Calculated properties

Pd2Al3 (P-3m1), free-standing 0.42 nm thick (11-20) film, 2 atomic layers, 300 K, current along [0001]; PBEsol on rescaled r²SCAN geometries (remark: not checked against measurements); Sharvin conductance per width G_Sh/W at a Fermi-level offset of -0.2 eV: 5.34 G₀/nm; Sharvin conductance per width G_Sh/W at a Fermi-level offset of -0.1 eV: 5.87 G₀/nm; Sharvin conductance per width G_Sh/W at a Fermi-level offset of +0.1 eV: 5.01 G₀/nm; Sharvin conductance per width G_Sh/W at a Fermi-level offset of +0.2 eV: 4.31 G₀/nm
Si-O bond cleavage of the SiH(CH3)2-OSiH3 cluster for a silylated oxide or low-k film, via acid hydrolysis by H3O⁺ in water, 3 added explicit waters, c(etchant) = 1 mol/L, along the associative path; DLPNO-CCSD(T)/CBS//B3LYP-D4 plus ωB97M-V/SMD solvation (remark: this method missed its lab check; probably too high, as the hydronium must stay beside the bond); largest free energy barrier at 25 °C measured from the reactants or any preceding minimum: 90.3 kJ mol⁻¹; decadic logarithm of the Eyring–Polanyi rate per bond in s⁻¹ at 25 °C with etchant at 1 mol dm⁻³: -3.0
4H-carborundum, W on the C site, 4H polytype, off-site W_C(h) resembling W_i next to V_C, charge state +3, 1 unpaired electron, phonon–free-carrier scattering excluded, averaged over directions; HSE06 (partly with r²SCAN force constants) + T-matrix and Boltzmann transport (remark: the same calculation in r2SCAN missed its lab check on dopants that give free carriers; the defect's scattering is probably a little low; leaves out scattering by the defect's spin or reorientation; rough, as it's largely extrapolated to long waves; from a small supercell, whose images affect the defect strongly); κ_ph (T = 300 K, n_def = 1 × 10²¹ cm⁻³): 26.2 W/(m K)
*H2O + *O → 2 *OH over Ti5Si3(0001) (Si/Ti-terminated); optB88-vdW//rev-vdW-DF2 (remark: the same calculation in rev-vdW-DF2 missed its lab check; the program warned about an electronic state; an adsorbed atom has sunk below the surface; the barrier may be too low, as DFT didn't follow the whole path); E_a relative to separately adsorbed reactants: 0.96 eV
(-111) facet of monoclinic HfO2 hydroxylated to 2.3 terminal and 2.3 bridging OH sites per nm², band of the torsion of OH bonded to Hf (mixed with the Hf-O stretch of OH bonded to Hf; motion of the slab's own bonds; 3 modes per cell) at the reacting site before the step O-H* + HfI4 → O-HfI3* + HI, lateral cell size 1.3 nm²; r²SCAN+rVV10 (remark: such values missed their lab check in r2SCAN+rVV10; less sure, as it couples to atoms that were held); harmonic vibrational frequency (intensity-weighted average): 535 cm^-1; harmonic frequency with H replaced by D: 465 cm^-1
SiH3Cl adsorbed on Ni-terminated δ-Ni2Si(100) (axes b < a < c) precovered with 13.4 Si per nm², 1.05 nm² cell; rev-vdW-DF2 (remark: this method missed its lab check on clean surfaces); surface binding energy of the adsorbate, E_b (negative if bound): -0.39 eV
indium(III) phosphide (InP), P interstitial, net spin moment: 1 μB for charge 0, 0 μB for charge -1; hybrid DFT (HSE06); (0/-) acceptor level above the valence band: 1.30 eV; (0/-) acceptor level below the conduction band: 0.05 eV
Al1 Os1 (Pm-3m, cubic), Y solute, chemical potentials bounded by the elemental phases or spontaneous vacancy formation, competing compounds not considered; PBEsol on r²SCAN geometries (remark: the same calculation in r2SCAN missed its lab check; this route is in doubt); equilibrium activation energy for diffusion by the Os vacancy mechanism, relative to its most stable site (Os-rich limit): 4.13 eV; equilibrium activation energy Q for diffusion via Al vacancies in the Os-rich limit, measured from its lowest-energy site: 5.96 eV; equilibrium activation energy Q for diffusion via Os vacancies in the Al-rich limit, measured from its lowest-energy site: 3.37 eV; equilibrium activation energy for diffusion by the Al vacancy mechanism, relative to its most stable site (Al-rich limit): 8.02 eV
initially bare monoclinic WO3 (001) surface at a HBr coverage of 0.9 nm⁻², lateral cell area of 1.08 nm²; HSE06//r²SCAN+rVV10; valence-band maximum (VBM) of the upper half-slab on the absolute vacuum scale: -8.11 eV; conduction band edge of the slab's upper half on the absolute (vacuum) scale: -6.66 eV
the reaction CH3CH* → CH2CH* + H* on Al-terminated NiAl(100); rev-vdW-DF2; breaking C-H bond distance at the TS: 1.79 Å; absolute value of the transition-state imaginary frequency, frozen slab: 626 cm^-1; total net Bader charge of the adsorbed species in the TS geometry: -1.58 e; zero-point vibrational energy correction to the forward reaction barrier: -0.16 eV
O vacancy with added H and F near the interface of SiO2 on the polar faces of 4H-SiC, 0.9 Å from interface 1 on the amorphous SiO2 side, Si-face (0001) 4H-SiC/SiO2 interface; DFT (r2SCAN) (remark: one site in one model; its depth differs with its charge; this method missed its lab check); Si-H bond distance, charge state 0: 1.449 Å; harmonic Si-H stretching-mode wavenumber (q = 0): 2406 cm^-1; anharmonic silicon-hydrogen stretching wavenumber, charge 0: 2345 cm^-1; Si-D stretch frequency in the harmonic approximation, charge state 0: 1731 cm^-1; ν_anh(Si-D), charge 0: 1699 cm^-1
reconstructed fluorinated monoclinic ZrO2(-111) surface bearing F, after replacement of 3.0 O atoms per nm² with 2 F each, lateral cell area of 1.33 nm²; RPBE//r²SCAN+rVV10 (remark: a rebuilt layer, which a real surface needn't reach); E_vac(modified) − E_vac(unmodified), each relative to the potential deep in the slab: -0.14 eV
zircon-type hafnium orthosilicate, Ni on the Hf site, net spin moment: 2 μB for charge -2, 1 μB for charge -3; DD-r²SCAN + one-dimensional multiphonon theory with HSE06 coupling (remark: the carrier changes its orbital on the way; the repulsion is overstated; such values missed their lab check badly, and real capture can be far faster); direct MPE electron capture cross section at 300 K (initial charge -2): 2.2e-23 cm²
aluminium nitride (AlN), Si–Be complex (Si_Al–Be_Al), charge +1, spin 1/2, about Cs symmetry, nucleus: N with 3 Al at 1.89 Å, with the most spin; r²SCAN on HSE06 geometries (remark: in a test radical the isotropic part was over 25% off the all-electron value); a_iso(¹⁴N): 42.6 MHz; nitrogen-14 anisotropic hyperfine parameter (A∥ − a)/2: 34.3 MHz
wurtzite-phase AlN(0001) layer between two platinum (111) contacts held at the same potential, 8 cation planes thick, fcc Pt strained to fit the film, abrupt single-domain model, with 1/3 H added for each outermost cation at its top interface, polarized toward the top interface, at the interface that the polarization points away from; r²SCAN+rVV10 (remark: not checked against measurements; an electrode reconstructed); N(film)–Pt(electrode) contacts per unit interface area: 12.0 per nm²; smallest interatomic separation between film-side N and electrode-side Pt: 2.17 Å; interatomic distance averaged over N(film)···Pt(electrode) contacts: 2.17 Å; Al(film)–Pt(electrode) contacts per unit interface area: 28.0 per nm²; smallest interatomic separation between film-side Al and electrode-side Pt: 2.77 Å; interatomic distance averaged over Al(film)···Pt(electrode) contacts: 3.00 Å
thermal ALD of IrAl on Al/Ir-terminated IrAl(110) from Ir(Me-amd)(CO)2, then Al(CH3)3, doses: 10 Pa for 2 s then 100 Pa for 10 s, with 5 s purges, Me-amd: N,N'-dimethylacetamidinate; a mean-field microkinetic model on rev-vdW-DF2 (worse than guessing on published processes) (remark: this model missed its lab check; growth from the precursor alone may be false; the precursor already loosens a ligand as it lands; the model has no sink for the precursor's carbon, so any that stays limits growth; by-products leave only because the model's crowding weakens their binding; unlimited, CVD-like growth from an endless supply of gas, off the film's composition, with solid C favoured); net per-cycle Ir growth at 200 °C: 12 atoms/nm²
gaseous BMeCl, name: chloro(methyl)boron; binary-encounter-Bethe (BEB) theory on G0W0 levels//ωB97X-D3(BJ) (remark: not checked against measurements); total electron ionization cross section at 10 eV: 0.205 Å²; total electron ionization cross section at 12 eV: 0.430 Å²; total electron ionization cross section at 15 eV: 1.21 Å²; total electron ionization cross section at 20 eV: 3.29 Å²; total electron ionization cross section at 30 eV: 6.11 Å²; total electron ionization cross section at 50 eV: 8.26 Å²
ferroelectric t-PbZr0.5Ti0.5O3(001) (P4mm) between (001)-oriented palladium plates with no voltage across them, 16 cation planes thick, ending in (Zr,Ti)O2 below and PbO above, ordered alloy, fcc Pd strained to fit the film, single domain, polarized away from the top interface, at the interface that the polarization points toward; r²SCAN+rVV10 (remark: not checked against measurements; an interface reacted); Ti(film)–Pd(electrode) contacts per unit interface area: 12.6 per nm²; smallest interatomic separation between film-side Ti and electrode-side Pd: 2.84 Å; interatomic distance averaged over Ti(film)···Pd(electrode) contacts: 2.84 Å
amorphous 1:3:6 indium-gallium-zinc oxide, In atom (neighbours O at 2.02, 2.13, 2.14, 2.23 and 2.29 Å; nearest metal Zn at 3.00 Å; 4.92 Å from the defect) at an O vacancy with one H 2.4 Å away (charge 0; as H on metal; the missing O was bonded to 1 Ga and 2 Zn; the metals nearest to the vacant site are Zn at 1.6 Å, Ga at 1.8 Å, Ga at 2.7 Å, Zn at 2.9 Å and Zn at 3.4 Å); HSE06 on r²SCAN geometries (remark: not checked against measurements; a learned potential made the glass; this method's Ga and In couplings were 30 to 70% too small in two measured radicals; the isotropic part lacks core polarization; this form is never the stable one in HSE06); ¹¹⁵In hyperfine tensor average (A_xx + A_yy + A_zz)/3: 64.8 MHz; ¹¹⁵In hyperfine coupling tensor principal component (smallest in magnitude): 62.3 MHz; A_mid(¹¹⁵In) (hyperfine principal value of intermediate magnitude): 62.6 MHz; strongest principal hyperfine coupling to the indium-115 nucleus: 69.5 MHz
magnesia (MgO), N on the O site, net spin moment: 1 μB for charge 0, 0 μB for charge -1; DFT (r2SCAN); mass-weighted displacement ΔQ between charge states 0 and -1: 1.30 amu^½ Å; largest shift in atomic position between the relaxed 0 and -1 charge states: 0.09 Å
near-interface O vacancy in HfO2/SiO2/strained Si0.75Ge0.25(001) (in-plane lattice constant of Si), 0.3 Å into the Si0.75Ge0.25 from interface 1, the upper (001) face of Si0.75Ge0.25 against SiO2, total charge 0, reaction: Si-Si + H2S → Si-SH + H-Si; hybrid DFT (HSE06) (remark: one path at one site in one model; an end point may not be fully relaxed; the path dips below its end; not checked against measurements); final-state energy relative to the isolated neutral site and gas-phase H2S: 0.74 eV
gaseous MnO3Cl, name: chlorotrioxomanganese; G0W0@ωB97X-D3(BJ)//ωB97X-D3(BJ) (remark: not checked against measurements); electron binding energy of occupied level 1, numbered downward from the highest with degenerate levels taken together: 12.2 eV; electron binding energy of occupied level 2, numbered downward from the highest with degenerate levels taken together: 12.6 eV; electron binding energy of occupied level 3, numbered downward from the highest with degenerate levels taken together: 13.8 eV; electron binding energy of occupied level 4, numbered downward from the highest with degenerate levels taken together: 14.3 eV; electron binding energy of occupied level 5, numbered downward from the highest with degenerate levels taken together: 16.1 eV; electron binding energy of occupied level 6, numbered downward from the highest with degenerate levels taken together: 16.2 eV
the reaction CH3CH(CH3)OH* → CH3CH(CH2)OH* + H* on Mo(110) precovered with 1.7 PhEt per nm², 1.75 nm² cell, PhEt: ethylbenzene; rev-vdW-DF2 (remark: the search may have missed a lower arrangement of the layer); breaking C-H bond distance at the TS: 1.48 Å; absolute value of the transition-state imaginary frequency, frozen slab: 1079 cm^-1; total net Bader charge of the adsorbed species in the TS geometry: -0.41 e; zero-point vibrational energy correction to the forward reaction barrier: -0.16 eV
neutral Sn–O bond hydrolysis in Sn(OH)3–OSn(OH)3 (SnO2 cluster model) in water, hydrolytic cleavage in neat water with 6 additional explicit waters; ωB97M-V/C-PCM//B3LYP-D4 (remark: this method missed its lab check; includes the metal's uptake of water; the metal may hold too few waters; forms with a further bridge, which can be much lower, were left out); Gibbs energy of activation Δ‡G from separated reactants (tin–oxygen bond cleavage, T = 25 °C): -74.6 kJ mol⁻¹; ΔG(separated reactants → product complex) at 25 °C: -98.8 kJ mol⁻¹